Computed values

HSE06 + spin-orbit coupling run on Hg2P2O7·2H2O (No. 2), electrons as charge carriers finished: thermoelectric power at 600 K and a carrier density of 1e+18 cm⁻³ = -497 uV/K, thermoelectric power at 600 K and a carrier density of 1e+19 cm⁻³ = -302 uV/K, thermoelectric power at 600 K and a carrier density of 1e+20 cm⁻³ = -127 uV/K
HSE06 + spin-orbit coupling run on ZrSeS (No. 156), electrons as charge carriers finished: thermoelectric power at 600 K and a carrier density of 1e+18 cm⁻³ = -696 uV/K, thermoelectric power at 600 K and a carrier density of 1e+19 cm⁻³ = -498 uV/K, thermoelectric power at 600 K and a carrier density of 1e+20 cm⁻³ = -304 uV/K, thermoelectric power at 600 K and a carrier density of 1e+21 cm⁻³ = -134 uV/K
HSE06 + spin-orbit coupling run on Sc(NH3)Cl3 (P-1), holes finished: thermoelectric power at 600 K and a carrier density of 1e+18 cm⁻³ = 724 uV/K, thermoelectric power at 600 K and a carrier density of 1e+19 cm⁻³ = 526 uV/K, thermoelectric power at 600 K and a carrier density of 1e+20 cm⁻³ = 330 uV/K, thermoelectric power at 600 K and a carrier density of 1e+21 cm⁻³ = 149 uV/K
r²SCAN + spin-orbit coupling run on TlAlMo2O8 (P-3m1), holes finished: thermoelectric power at 600 K and a carrier density of 1e+18 cm⁻³ = 814 uV/K, thermoelectric power at 600 K and a carrier density of 1e+19 cm⁻³ = 616 uV/K, thermoelectric power at 600 K and a carrier density of 1e+20 cm⁻³ = 418 uV/K, thermoelectric power at 600 K and a carrier density of 1e+21 cm⁻³ = 227 uV/K
r²SCAN + spin-orbit coupling run on ordered HfSe1.5S0.5 (No. 164), electrons as charge carriers (remark: The undoped crystal's own electrons and holes change the coefficient by 10 μV/K or more up to 10¹⁸ per cm³ at 600 K and up to 10¹⁹ at 900 K, and the second set's often at heavier doping and lower temperature too. Those values hang on the gap, and on giving electrons and holes the same relaxation time. r2SCAN usually makes a gap too narrow. HSE06 gives these bands a gap of 1.05 eV) finished: thermoelectric power at 600 K and a carrier density of 1e+18 cm⁻³ = -621 uV/K, thermoelectric power at 600 K and a carrier density of 1e+19 cm⁻³ = -441 uV/K, thermoelectric power at 600 K and a carrier density of 1e+20 cm⁻³ = -255 uV/K, thermoelectric power at 600 K and a carrier density of 1e+21 cm⁻³ = -118 uV/K
r²SCAN + spin-orbit coupling run on BiZnO2F (P4mm), holes finished: thermoelectric power at 600 K and a carrier density of 1e+18 cm⁻³ = 674 uV/K, thermoelectric power at 600 K and a carrier density of 1e+19 cm⁻³ = 475 uV/K, thermoelectric power at 600 K and a carrier density of 1e+20 cm⁻³ = 277 uV/K, thermoelectric power at 600 K and a carrier density of 1e+21 cm⁻³ = 90 uV/K
r²SCAN + spin-orbit coupling run on LaCuSe2 (No. 14), electrons as charge carriers finished: thermoelectric power at 600 K and a carrier density of 1e+18 cm⁻³ = -526 uV/K, thermoelectric power at 600 K and a carrier density of 1e+19 cm⁻³ = -332 uV/K, thermoelectric power at 600 K and a carrier density of 1e+20 cm⁻³ = -168 uV/K, thermoelectric power at 600 K and a carrier density of 1e+21 cm⁻³ = -85 uV/K
HSE06 + spin-orbit coupling run on Na2SiO2(OH)2·4H2O (No. 2), electrons as charge carriers finished: thermoelectric power at 600 K and a carrier density of 1e+18 cm⁻³ = -499 uV/K, thermoelectric power at 600 K and a carrier density of 1e+19 cm⁻³ = -303 uV/K, thermoelectric power at 600 K and a carrier density of 1e+20 cm⁻³ = -127 uV/K